First-principles data

| Formula | Symmetry | Theory | Result |
|---|---|---|---|
| Fe(BF4)2 | C2/m | r²SCAN+U+rVV10 | mean Bader charge on iron atoms 1.65 e; mean Bader charge on boron atoms 2.52 e; mean Bader charge on fluorine atoms -0.84 e |
| La2O2(CO3) | Ama2 | r2SCAN meta-GGA | elastic constant C11 245 GPa; elastic constant C12 80.8 GPa; elastic constant C13 89.2 GPa; elastic constant C22 148 GPa; elastic constant C23 87.6 GPa; elastic constant C33 150 GPa |